## Si(100)-(2×1), with one Cl on each dimer atom, etch step (*Ge)(*Si)SiCl2 + Cl2(g) → (*Ge)SiCl3 + *SiCl (Cl2 breaking the Si-Si back bond; once the site has reacted with 1 Cl2; Ge in place of one of the site's Si neighbours), 1.18 nm² cell
r2SCAN+rVV10 results
remark: includes the strain of a crowded layer; its k-points omit Γ, so the gap may be too wide
calculated energy gap Eg of the thin slab with its surface states prior to the reaction: 1.49 eV
calculated thin-slab band gap including surface states after the reaction step and removal of any gaseous product: 1.64 eV

## second transition state (TS2) in the mechanism by which HF cleaves the Ge–Si bond of Ge(SiH3)(OH)2-SiH3 (a cluster representing SiGe) in water, 4 further explicit waters, etchant at 1 mol/L, direct path with no adduct; at this point: 2 H transfers
B3LYP-D4/C-PCM results
Ge-Si bond distance (bond to the leaving group): 4.080 Å
magnitude of the imaginary vibrational frequency: 1138 1/cm

## adlayer of MoCp on Si-terminated Mo5Si3(110), A = 1.01 nm²
rev-vdW-DF2 results
work function of the adsorbate-covered surface at 1.0 per nm²: 4.37 eV
Bader net charge per adsorbed species (mean) at 1.0/nm²: 0.24 e
work function of the adsorbate-covered surface at 2.0 per nm²: 4.11 eV
Bader net charge per adsorbed species (mean) at 2.0/nm²: 0.20 e
work function of the adsorbate-covered surface at 3.0 per nm²: 3.98 eV
Bader net charge per adsorbed species (mean) at 3.0/nm²: 0.14 e

## O vacancy with added NH near the HfO2/Si(001) interface, depth 0.3 Å into a-HfO2 above interface 1, the upper Si(001) face
TASK results
remark: one site in one model; the passivant doesn't stay bonded at the defect; includes a wider rearrangement of the stack; its depth differs with its charge; the same calculation in HSE06 missed its lab check
thermodynamic transition level ε(+2/0) relative to the Si valence band maximum: 0.56 eV

## hydroxylated hexagonal La2O3(0001), with 10.0 OH per nm², band of the O-H stretch of OH bonded to three La (the lower in wavenumber of 2 such; one mode per cell) at the reacting site before the step O-H* + O-HfCl3* → (O)2HfCl2* + HCl (earlier: HfCl4 binds at O-H and loses Cl as HCl), 1.2 nm² cell
rev-vdW-DF2 results
remark: not checked against measurements; one of several forms of this termination
infrared intensity per cell for polarization perpendicular to the surface: 16 km/mol

## interstitial hydrogen near the interface between amorphous Al2O3 and monolayer MoS2, 0.4 Å deep in the amorphous Al2O3 measured from interface #1, number of bonds: 1 to O for charge +1 e, 1 to S for charge -1 e
TASK results
remark: one site in one model; one charge is only metastable; the same calculation in HSE06 missed its lab check
ε(+1/-1) − E_VBM (monolayer MoS2): 2.73 eV

## Sn on Ga's site near the interface of amorphous SiO2 on amorphous InGaZnO4 (model 2), distance to interface 1 = 2.5 Å, in a-InGaZnO4, O coordination number 4
TASK results
remark: one site in one model; shallow levels aren't counted; includes a wider rearrangement of the stack
only stable charge state within the gap of amorphous InGaZnO4: 1 e

## clean (111) surface of rhodium, surface Rh atom (bonded to 9 Rh, and to O of the adsorbate; 0.1 Å above the adsorbate-free surface's top heavy atom) beside reacted MoOCl4 (split into Cl2MoO (on Rh) and 2 × Cl (on Rh)), at a coverage of 1.01/nm²
r2SCAN ΔSCF on r2SCAN+rVV10 geometries results
remark: its lab check passed, but had no case like this; other products may be lower
EB(Rh 3d5/2) (EF = 0, calibrated to one experimental line): 307.11 eV
Rh 3d5/2 core-level shift with respect to the substrate line: -0.10 eV
initial-state Rh 3d5/2 chemical shift referenced to the substrate signal: -0.18 eV
Rh 3d5/2 XPS shift due to final-state effects, measured from the substrate's own peak: 0.08 eV

## gaseous Mo(CH3CH2O)Cl3
ωB97X-D3(BJ) results
permanent dipole moment: 4.29 D

## Hf in P63/mmc, interstitial Be atom (Be_i)
optB86b-vdW on r2SCAN geometries results
remark: not checked against measurements
E_sol(Be) vs. bulk Be: 1.78 eV

## antiferrodistortive SrTiO3, substitutional Mo impurity at the Ti site (MoTi), charge +1, spin 1/2, about C1 symmetry, nucleus: O with 1 Mo at 1.86 Å, 1 Ti at 2.14 Å and 2 Sr at 2.69 to 2.73 Å, 1.86 Å from the atom with the most spin
hybrid DFT (HSE06) results
remark: some of the distortion may be the host's own
oxygen-17 hyperfine interaction tensor eigenvalue closest to zero: -0.21 MHz
oxygen-17 hyperfine interaction tensor eigenvalue with the middle absolute value: 4.64 MHz
¹⁷O A-tensor eigenvalue of largest magnitude: 4.80 MHz
core-polarisation term of the isotropic ¹⁷O HFCC: -3.48 MHz

## aqueous-phase attack of the HF2⁻ ion that cleaves the Si–N bond of Si(NH2)2F-NHSiH3 (a cluster representing silicon nitride), explicit solvation by 6 further H2O, 1 mol dm⁻³ etchant, by an associative mechanism
r2SCAN-D4/SMD//B3LYP-D4 results
remark: this method missed its lab check; the change with temperature is unreliable; probably overstates the barrier, as another protonated group would leave first; another path, with a much lower barrier, may be taken instead; ωB97M-V's Si-N barriers are far below those from measured etch rates
log10 k (Eyring, per bond, k in s⁻¹, 80 °C, 1 M etchant): 3.6